Calculated properties

PBEsol run on MnTiO2Br2, 2D sheet finished: average nearest-neighbor distance = 2.159 Å, vertical height h between the lowest and highest atoms = 5.659 Å, unit cell dimension a = 3.413 Å, b lattice parameter = 3.767 Å, mean distance between the manganese site and the 6 closest atoms = 2.308 Å
PBEsol run on MnCoNi6 (P4/mmm), +1.6% biaxial strain in the (001) plane finished: magnetic moment = 1.10 μB/atom